Calculated properties

We ran r2SCAN on the C15 CaPt₂ (311) surface and found that its surface energy per unit area is 1.42 J m-2.
We ran r2SCAN on the (11-23) surface of Zr6ON in R32 and found that its surface energy per unit area is 1.94 J m-2.
We ran r2SCAN on the Zr₂Ti₃Os (123̄2) surface in R3̄m and found that its surface energy per unit area is 2.26 J m-2.
When the LaPdCuSi₂ (102) surface in I4̄m2 is calculated with r2SCAN, the surface energy per unit area is 1.35 J m-2.
When the Ga₂Se₅ (001) surface in C2/m is calculated with r2SCAN+rVV10, the surface energy per unit area is 0.19 J m-2.
When the (0001) surface of Sc8Ti9RhB36 in R-3m is calculated with r2SCAN, the surface energy per unit area is 3.23 J m-2.
We ran r2SCAN on the Sc₅GeTe₄ (312̄) surface in C2/m and found that its surface energy per unit area is 0.48 J m-2.
We ran r2SCAN+D4 on the Ga₂ZrI₆ (101̄4) surface in R3̄ and found that its surface energy per unit area is 0.14 J m-2.
We ran r2SCAN on the Al₂Hf₅N₃ (011̄2) surface in R3̄m and found that its surface energy per unit area is 1.77 J m-2.
When the (0001) surface of diyttrium carbide (Y₂C) in R3̄m is calculated with LDA, the surface energy per unit area is 0.82 J m-2.
We ran r2SCAN+D4 on the Y₃ZnC₃ (001) surface in Pmma and found that its surface energy per unit area is 1.45 J m-2.
When the (001) surface of zinc orthoarsenate (Zn₃(AsO₄)₂) in P2₁/c is calculated with r2SCAN+rVV10, the surface energy per unit area is 0.78 J m-2.